crystal  method  remark  valence offset (film less substrate) [eV]  conduction offset (film less substrate) [eV]
CaPtF6(01-12) [R-3]/Nb2O5(100) [C2/c] heterojunction  r2SCAN+rVV10 with HSE06 band edges  -  -0.267  0.273
La2O3(0001) [P-3m1]/TiO2(110) [P42/mnm] heterojunction, lattice match 2  r2SCAN+rVV10 with HSE06 band edges  -  0.440  2.34
Li2O(111) [Fm-3m]/CoAl2O4(111) [Fd-3m] heterojunction  r2SCAN+rVV10 with HSE06 band edges  -  -0.520  1.06
NaInSe2(10-14) [R-3m]/PtAs2(110) [Pa-3] heterojunction  r2SCAN+rVV10 with HSE06 band edges  -  -0.949  0.117
R-3m TlErS2(0001) on Pmc21 AlInN2(110) [wurtzite (10-10)]  r2SCAN+rVV10 with HSE06 band edges  4f levels left out  1.34  0.637
CdS(110) [F-43m]/K2SO4(010) [Pnma] heterojunction  r2SCAN+rVV10 with HSE06 band edges  -  1.88  -3.59
P42/nmc ZrO2(001) on P4/nmm BiOF(001)  r2SCAN+rVV10 with HSE06 band edges  -  -0.135  1.35
Nd2O3(0001) [P-3m1]/GaAs(111)B [F-43m] heterojunction  r2SCAN+rVV10 with HSE06 band edges  4f levels left out  -2.21  1.76
MgF2(100) [P42/mnm]/Al2O3(100) [C2/m] heterojunction  r2SCAN+rVV10 with HSE06 band edges  -  -2.79  0.200
Pnma YScO3(001) on I-42d CuInS2(110), fit 2  r2SCAN+rVV10 with HSE06 band edges  -  -1.68  3.44
Se(10-10) [P3121]/SnO2(100) [P42/mnm] heterojunction  r2SCAN+rVV10 with HSE06 band edges  -  2.87  1.59
InGaP2(100) [P-4m2] [zincblende (110)]/LaCuO2(01-12) [R-3m] heterojunction, lattice match 2  r2SCAN+rVV10 with HSE06 band edges  -  0.920  -1.12